Computed values

With ωB97M-V/SMD//B3LYP-D4 with no outer waters, we obtain for the aqueous [In(C2H8N2)2(H2O)2]³⁺ ion (octahedral, singlet, ligand bound by 4 amine N; ligand, in any protonation state: ethylenediamine) a lowest Wiberg bond order from In to the ligand's amine N of 0.37, a highest Wiberg bond order from In to the ligand's amine N of 0.39 and a WBI for the In–O_water bond of 0.28.